DFT results

Formula & Method & Closest Ta(ads)–N(surf) contact [Å] & Minimum Ta(ads)-Ta(surf) bond distance [Å] & Closest O(ads)–Ta(surf) contact [Å] & Closest N(ads)–Ta(surf) contact [Å] & Longest Ta-O bond length in the adsorbate [Å] & Longest C-O bond length in the adsorbate [Å] \\
\hline
Ta(CH3OH)(CH3O)3(NH2) adsorbed on (10-11)-oriented ε-TaN terminated by nitrogen atoms & rev-vdW-DF2 & 2.19 & 2.91 & 2.07 & 2.17 & 2.21 & 1.45 \\